Simulation summary

crystal, space group, system, functional, remark, result
gas-phase ligand-exchange reaction AlF3 + Si2H6 → AlHF2 + SiH3SiH2F, -, -, CCSD(T)//ωB97X-D3(BJ), not checked against measurements, reaction enthalpy at 298 K 52.5 kJ/mol
dissociation of adsorbed AlH(N(CH3)3) into adsorbed AlH and adsorbed N(CH3)3 on Mo(110), -, -, rev-vdW-DF2, this method missed its lab check, activation barrier from the adsorbed reactant 1.24 eV
P63mc 4H-SiC with 6.25% Sn occupancy of the Si sublattice (3.0×10²¹ cm⁻³), -, "charge-neutral periodic doping, hexagonal site bonded to 4 carbon atoms, cell fixed to the undoped r2SCAN lattice, dopant site symmetry 3m, no spin-orbit interaction", LAK on r²SCAN geometries, "not checked against measurements; another form is close in energy, and other methods may prefer it", shift on doping of the lowest level into which the conduction band edge splits -0.099 eV; spectral weight of the lowest level into which the conduction band edge splits 24 %; shift on doping of the second-lowest level into which the conduction band edge splits 0.049 eV; spectral weight of the second-lowest level into which the conduction band edge splits 48 %; shift on doping of the third-lowest level into which the conduction band edge splits 0.219 eV; spectral weight of the third-lowest level into which the conduction band edge splits 15 %
BNi2, I4/mcm, -, LAK, not checked against measurements, "product ρλ of resistivity and mean free path (constant mean free path, along a) 9.28 ×10⁻¹⁶ Ω m²; product ρλ of resistivity and mean free path (constant mean free path, along c) 5.84 ×10⁻¹⁶ Ω m²; product ρλ of resistivity and mean free path (constant mean free path, averaged over directions) 7.76 ×10⁻¹⁶ Ω m²"
"silanol-terminated SiO2 (α-cristobalite, (101) face) with 4.9 single ≡Si–OH sites per nm²", -, "N atom (in C10H18HfNO; bonded to 2 C and Hf) of the adsorbed product of the step O-Hf(C5H5)(NMe2)2* + iPrOH → O-Hf(C5H5)(NMe2)(OiPr)* + HNMe2 (earlier: HfCp(NMe2)3 binds at O-H and loses NMe2 as HNMe2), coverage = 0.61/nm2", r²SCAN ΔSCF on r²SCAN+rVV10 geometries, "its lab check passed, but had no case like this; the product may have lower forms", "core-level N 1s binding energy (from the vacuum level of the adsorbate-free surface, calibrated to one measured line) 403.18 eV"
amorphous InGaZnO4 of low density (4.75 g/cm³), -, "O atom (bonded to 2 Ga and 1 Zn; 3.98 Å from the defect) at interstitial H (charge -1; as H on metal; nearest metals Ga at 1.6 Å, Zn at 2.4 Å, Ga at 3.3 Å, Zn at 3.4 Å and Zn at 3.5 Å)", LAK on r²SCAN geometries, such values missed their lab check; a learned potential made the glass; usually not the lowest form at this charge, quadrupole coupling C_Q of ¹⁷O 4.60 MHz
Al(C2H5)2I/Al3Ta(110) (Al-terminated), -, -, RPBE//rev-vdW-DF2, "the same calculation in rev-vdW-DF2 missed its lab check; some starts fell apart, so it may be short-lived", "adsorption energy (negative if bound) -0.58 eV; formation energy (against Al(s), CH4(g), HI(g) and H2(g)) 1.64 eV"
bare W(100), -, "one impact of a neutral 8 eV He atom, incident along the normal, on a line that passes 1.81 Å from W at the top and 1.89 Å from W at the top, slab at 0 K, depths below the host's highest atom, negative above it", r²SCAN molecular dynamics, "one trajectory, not a mean", kinetic energy of the projectile (at 0.7 fs) 7.94 eV; kinetic energy of the projectile (at 4 fs) 7.81 eV; kinetic energy of the projectile (at 7.4 fs) 7.49 eV; kinetic energy of the projectile (at 10.8 fs) 6.80 eV; kinetic energy of the projectile (at 14.6 fs) 5.28 eV; kinetic energy of the projectile (at 19.1 fs) 3.21 eV
+2 charged peroxide defect (self-trapped holes) in amorphous indium gallium zinc oxide (In:Ga:Zn = 2:1:1), -, "arithmetic mean over sites at the VB maximum, E_C − E_F = 0, reference: pristine film", DD-PBE0, "a learned potential made the glass; not checked against measurements, and a related check on crystals missed", formation energy (charge +2) 3.51 eV
wurtzite AlN with 8.33% of the anions replaced by P, -, "σ = 0, Al48P4N44 supercell, monodomain", LDA, the same calculation in r2SCAN+rVV10 missed its lab check, "piezoelectric constant d33 6.1 pm/V; piezoelectric constant d31 -2.4 pm/V; piezoelectric constant d15 -3.2 pm/V; piezoelectric constant d33,f of a clamped film (along c) 4.76 pm/V"
gas-phase ion-pair formation e⁻ + TaCl4(OSiMe3) → TaCl4⁻ + OSiMe3⁺ (rearranged) + e⁻, -, -, r²SCAN-D4//ωB97X-D3(BJ), not checked against measurements; a ground state's spin is unsure, thermochemical threshold energy at 0 K 9.30 eV
a 5-atom W cluster on monolayer MoSe2, -, lowest flat-lying form, r²SCAN+rVV10, -, shortest W-W distance within the cluster 2.28 Å; shortest distance to a surface Se atom 2.47 Å; net Bader charge on the cluster 1.04 e; net Hirshfeld spin moment on the cluster 0.3 μB; adhesion energy against the free cluster frozen in this shape (positive if bound) 4.76 eV
"peroxide O-O dimer (self-trapped holes, defect charge +2) in amorphous In-Ga-O (2:1 In:Ga)", -, -, DD-PBE0, "a learned potential made the glass; not checked against measurements, and a related check on crystals missed", standard deviation over sites at the top of the valence band of the transition level (+2/0) 0.12 eV; standard deviation over sites at the top of the valence band of the transition level above valence band (+2/0) 0.06 eV
isolated Tc⁰–Ru⁰ atom pair, -, "collision treated classically, repulsive wall only, lowest state found, as a function of relative translational energy", scalar-relativistic r²SCAN, not checked against measurements, momentum-transfer cross section (at 100 eV) 4.38 Å²; momentum-transfer cross section (at 300 eV) 2.98 Å²; momentum-transfer cross section (at 1000 eV) 1.77 Å²; momentum-transfer cross section (at 3000 eV) 0.955 Å²
"La,Sc-codoped t-Hf0.5Zr0.5O2 (P42/nmc) with 6.25% La and 6.25% Sc on the cation sublattice and 3.12% of O sites vacant for charge compensation", -, "fully relaxed, single Hf14Zr14La2Sc2O62 SQS", r²SCAN+rVV10, this method missed its lab check; the polar phase is strongly distorted, energy relative to the polar Pca21 phase -1.3 meV per formula unit
amorphous indium gallium zinc oxide with an atomic ratio of In:Ga:Zn = 3:2:1, -, "O atom (neighbours Ga at 1.82 Å (which has 3 O), In at 2.14 Å (6 O), In at 2.17 Å (6 O); 2.98 Å from the defect) at an O vacancy (charge +1; the missing O was bonded to 1 In and 2 Ga; nearest metals Ga at 1.8 Å, Ga at 2.1 Å, In at 2.6 Å, Ga at 3.3 Å and Zn at 3.6 Å)", r2SCAN, a learned potential made the glass; it may ionize in a larger cell; this form is never the stable one in HSE06, net s spin on the atom (in its PAW sphere) 0.005 electrons; net p spin on the atom (in its PAW sphere) 0.036 electrons
ClF3 adsorbed on fluorinated rutile TiO2(110) with 5.2 terminal and 5.2 bridging F per nm², -, "not dissociated, surface concentration 0.87E14 cm-2", RPBE-D3//r²SCAN+rVV10, "not checked against measurements; depends on the slab's thickness; the surface is metastable, as it has a lower form", adsorption energy (negative if bound) -0.18 eV
NH-decorated oxygen vacancy close to the a-SiO2/a-InGaZnO4 interface in model 2, -, "in the amorphous InGaZnO4, 1.2 Å away from interface 1", HSE06, one site in one model; the glass itself may hold the carrier; this method missed its lab check, transition level above valence band of amorphous InGaZnO4 (+1/0) 0.46 eV
an isolated pair of neutral Cr and Cu atoms, -, "lowest electronic state found, relative to the separate atoms", scalar-relativistic r²SCAN, not checked against measurements, interaction energy (2 Å apart) -0.923 eV; interaction energy (2.2 Å apart) -1.438 eV
gaseous SnCl(NH2), -, name: amidochlorotin, binary-encounter-Bethe (BEB) theory on Hartree-Fock orbitals with an ωB97M-V threshold, not checked against measurements, "electron-impact ionization rate coefficient (Maxwellian electrons, kT = 2 eV) 3.4e-16 m³/s; electron-impact ionization rate coefficient (Maxwellian electrons, kT = 3 eV) 2.7e-15 m³/s; electron-impact ionization rate coefficient (Maxwellian electrons, kT = 5 eV) 1.6e-14 m³/s; electron-impact ionization rate coefficient (Maxwellian electrons, kT = 10 eV) 7.8e-14 m³/s"
dissociative ionization of gaseous RuCl(CO) to RuCl⁺ + CO + 2e⁻ by electron impact, -, -, PBE0-D3(BJ)//ωB97X-D3(BJ), not checked against measurements; a ground state's spin is unsure, thermochemical threshold energy at 0 K 10.17 eV
interstitial H in a stack of orthorhombic Hf0.5Zr0.5O2 between TiN(111) electrodes, -, "distance to the outermost electrode plane 1.8 Å, interface 1, sheet density 6.3×10¹³ cm⁻²", PBEsol, one site in one model; the oxide holds a little charge at the Fermi level; only its sign was checked against measurements, shift of the electron barrier (positive if the effective work function rises) 0.00 eV
the sublimation 1/2 Al2I6(s) → AlI3(g), -, "molecular crystal, space group P21/c, 2 formula units per primitive cell", rev-vdW-DF2, this method missed its lab check on differences between like compounds, change in zero-point energy on sublimation -1.4 kJ/mol
Cu substituting for Al at the Σ3 (112)[1-10] symmetric tilt grain boundary in CsCl-type NiAl, -, 2.49 solute atoms per nm², LAK + Landauer transport, the same calculation in r2SCAN missed its lab check on pure metals' clean boundaries; may not be converged, specific resistance added to the clean boundary's 0.046 fΩ m²; specific resistance 0.352 fΩ m²; mean electron reflection probability 26.9 %; Landauer conductance per area 0.7638 ×10¹⁵ S/m²